When ZnMnCl4 (I-4) is calculated with r2SCAN+U+rVV10, the current spin polarization along the optimal direction is 0.0 %, the largest altermagnetic band splitting is 0.00 eV and the avg. altermagnetic splitting ΔE_avg is 0.000 eV. When yttrium scandate (R-3) is calculated with DFT (PBE), the cell volume per atom is 13 A^3/atom. When TbVO3 (Pnma) is calculated with hybrid DFT (HSE06) (remark: 4f moments left out), the magnetic moment per atom is 0.0 μB/atom. We ran DFT (r2SCAN) on orthorhombic perovskite scandium chromite and found that its magnetic moment per atom is 0.0 μB/atom.